the reaction SiIOC(CH3)(CHC(CH3)(O))* → SiOC(CH3)(CHC(CH3)(O))* + I* on Si-terminated NiSi2(111)
functional: RPBE//rev-vdW-DF2
remark: not checked against measurements
ΔE_rxn (species adsorbed separately): -0.11 eV

amorphous Si3N4 with 4.3 NH2 and 4.3 NH per nm², dichlorobis(cyclopentadienyl)hafnium adsorbed, 1.16 nm² cell
functional: transition-state theory on r2SCAN+rVV10
remark: not checked against measurements; one patch of a glass that a learned potential made; the reference surface relaxed to a lower form; the slab has a lower form
Arrhenius activation energy of molecular desorption at 250 °C: 0.85 eV
log10 of the prefactor of molecular desorption in s⁻¹ at 250 °C: 17.8
log10(k_des/s⁻¹) for molecular desorption at 150 °C: 7.6
log10(k_des/s⁻¹) for molecular desorption at 250 °C: 9.6
log10(k_des/s⁻¹) for molecular desorption at 350 °C: 10.9
log10(k_des/s⁻¹) for molecular desorption at 450 °C: 11.8

h-boron nitride (P6_3/mmc, No. 194), pair made of a H interstitial and a H interstitial, at the measured lattice, charge -1, spin 1/2, about C2h symmetry, nucleus: B with 1 H at 1.41 Å and 3 N at 1.49 to 1.50 Å, 1.41 Å from the atom with the most spin, mean of 2 alike
functional: r2SCAN on HSE06 geometries
remark: this charge is never the stable one; in a test radical the isotropic part was over 25% off the all-electron value
¹¹B isotropic HFCC: 65.3 MHz
b(¹¹B) (A∥ = a + 2b): 17.3 MHz

clean m-HfO2(-111), N atom (in C3H10NSi; bonded to H and Si, and to Hf of the surface) of reacted SiMe3(NHSiMe3) (split into C3H9Si (on O) and C3H10NSi (on Hf)), coverage 0.76 per nm²
functional: PBEsol ΔSCF on r2SCAN+rVV10 geometries
remark: its lab check passed, but had no case like this; other products may be lower
N 1s XPS peak position on a binding-energy scale zeroed at the adsorbate-free surface's vacuum level and calibrated with one measured line: 401.83 eV

amorphous Al2O3 capacitor with TiN(001) electrodes and 5.2 excess O atoms per nm², Ti atom (bonded to 6 N at 2.11 to 2.17 Å; 4.3 Å into the electrode from the electrode's outer plane) in a stack
functional: r2SCAN
remark: one small model of the interface; the stack has a lower, rebuilt form
topological (Bader) charge of Ti in the ground state: 1.80 e

4H-silicon carbide, pair made of a Si-site vacancy and an O substitutional on C, on the hexagonal site of C and the quasi-cubic site of Si, net spin 2 μB at charge 0 and 1 μB at charge -1
functional: HISS
remark: such barriers missed their lab check, and real ones can be far lower
Marcus-theory energy barrier to electron capture, initial charge 0: 0.58 eV
ΔEb for h⁺ capture (Marcus), initial charge state -1: 2.17 eV

the Σ77 (8-23)[11-2] symmetric tilt grain boundary in fcc Rh
functional: r2SCAN
remark: not checked against measurements; a lower structure may exist; may depend on the cell's size
separation work: 4.06 J m-2

free pair of neutral rhodium and tungsten atoms, lowest electronic state found, spin-unrestricted
functional: scalar-relativistic r2SCAN
net number of unpaired electrons at 1 Å: 3
net number of unpaired electrons at 1.1 Å: 3
net number of unpaired electrons at 1.2 Å: 3
net number of unpaired electrons at 1.3 Å: 3
net number of unpaired electrons at 1.4 Å: 3
net number of unpaired electrons at 1.5 Å: 3

gas-phase protolysis CoCp(CO)2 + HCl → CoCl(CO)2 + CpH
functional: ωB97X-D3(BJ)
singlet TS entropy relative to isolated reactants (T = 298 K, p = 1 bar): -148.7 J/(mol K)
ZPE(TS) − ΣZPE(isolated reactants) for the singlet path: -1.2 kJ/mol

amorphous In-Ga-Zn oxide (In:Ga:Zn = 3:1:2), In atom (bonded to 6 O at 2.07 to 2.36 Å), defect-free, quenched sample 4
functional: HSE06 on r2SCAN geometries
remark: such values missed their lab check, which had only other elements; a learned potential made the glass
C_Q (e²qQ/h) of ¹¹⁵In: -225 MHz

amorphous Al2O3 with 7.2 OH/nm², reaction PH3 → PH2* + H* (with the H going to the surface's O), 1.11 nm² cell, gas at 10 Pa
functional: transition-state theory on r2SCAN+rVV10
remark: this method missed its lab check on sticking probabilities; includes a surface proton's move; one patch of a glass that a learned potential made; other bonds change too; the slab has a lower form
Arrhenius activation energy at 250 °C, relative to the adsorbed state: 1.25 eV
log10 of the first-order pre-exponential factor for reaction of the adsorbed species in s⁻¹ at 250 °C: 12.3
log10[k(250 °C)/s⁻¹] for the adsorbed precursor state reacting: 0.2
log10 of the forward rate per site in s⁻¹ at 250 °C, ignoring the reverse reaction: -6.4

the gas-phase dissociative ionization e⁻ + BMe2(NH3) → BMe(NH3)⁺ + CH3 + 2 e⁻
functional: r2SCAN-D4//ωB97X-D3(BJ)
remark: not checked against measurements
0 K thermochemical threshold energy: 9.32 eV